Calculated properties

formula, symmetry, case, theory, remark, electron affinity (EA) [eV]
ordered Ga0.75Al0.25P0.25Sb0.75, "P3m1, No. 156", "(11-20) surface, 8.4 Å thick layer", r2SCAN meta-GGA, -, 3.87
NiRb2Cl5, "I4mm, No. 107", "(1 0 0) surface, 17.6 Å thick layer", r²SCAN+rVV10, -, 6.07
HfSe3, "P21/m, No. 11", "nanosheet, 2L", HSE06+D3, -, 4.74
Ag2CaSiSe4, "I222, No. 23", "(1 0 0) surface, 3.5 Å thick layer", GGA-PBEsol, -, 3.69
ordered In0.5Ga0.25Al0.25Te, "I-42m, No. 121", "(1 0 0) surface, 8.3 Å thick layer", GGA-PBEsol, -, 4.73
NiScLaS3, "P21/m, No. 11", "(0 1 0) surface, 3.7 Å thick layer", r2SCAN meta-GGA, -, 3.09
Li3BrI2, Imm2, "(010) surface, 13.1 Å film", GGA-PBEsol, -, 2.41
MgH2OCl2, "Pnma, No. 62", "(1 0 0) surface, 13.2 Å thick layer", TASK, -, 0.40
SnCs2Cl6, "P-3m1, No. 164", "(10-10) surface, 6.2 Å thick layer", HSE06 hybrid DFT, -, 2.82
In2B2PAs3, "Cm, No. 8", "(0 1 0) surface, 3.7 Å thick layer", r2SCAN meta-GGA, -, 4.00
Al3Fe, "P42/mnm, No. 136", "(0 0 1) surface, 12.6 Å thick layer", HSEsol, -, 3.55
FeSrO2Cl, "C2/m, No. 12", "(1 1 0) surface, 10.8 Å thick layer", r²SCAN+rVV10, not the ground state, 3.68
P, P-3m1, "sheet, 1 layer", HSE06+D3(BJ), -, 3.90
Al2InPSb2, "P3m1, No. 156", "(11-20) surface, 4.3 Å thick layer", HISS, doubtful: this k-mesh is coarse for a metal, 3.51
CdPb4S3Se2, "I4mm, No. 107", "(1 0 0) surface, 8.4 Å thick layer", DFT-LDA, -, 3.81
CoTeI, P21/m, "sheet, 2 layers", r²SCAN+rVV10, -, 4.30